C11H17Br2N3Zn (#2)
functional: r2SCAN+rVV10
conduction-band effective mass: 11.00 m₀

SrAs2O6 (#162)
functional: DFT-r2SCAN
conduction-band effective mass: 0.48 m₀

Li2Ba2UN4 (lithium barium uranium nitride) (#12)
functional: DFT-r2SCAN
conduction-band effective mass: 3.20 m₀

Li2CuW2O8 (lithium copper tungsten oxide) (#2)
functional: DFT-r2SCAN
conduction-band effective mass: 7.40 m₀

AlCsPH (#186)
functional: DFT-r2SCAN
conduction-band effective mass: 0.46 m₀

GdCrON (Pca21)
functional: DFT-r2SCAN
conduction-band effective mass: 1.80 m₀

Na2HoYS4 (sodium holmium yttrium sulfide) (#10)
functional: DFT-r2SCAN
conduction-band effective mass: 0.58 m₀

Na4ZnU3N8 (sodium zinc uranium nitride) (#166)
functional: DFT-r2SCAN
conduction-band effective mass: 3.60 m₀

Ba2OS (#166)
functional: r2SCAN+rVV10
conduction-band effective mass: 0.48 m₀

strontium yttrium oxide (#63)
functional: DFT-r2SCAN
conduction-band effective mass: 0.73 m₀

SnZnCu2Se2S2 (#42)
functional: DFT-r2SCAN
conduction-band effective mass: 0.09 m₀

Cs3Ge2Br7 (#139)
functional: r2SCAN+rVV10
conduction-band effective mass: 0.24 m₀